Compound; Symmetry; Functional; Average relative linewidth ⟨Γ/ω⟩ at 300 K from the r2SCAN phonon Boltzmann equation [%]
Ag2MgGeTe4; R-3m; Boltzmann equation in r²SCAN+rVV10; 8.21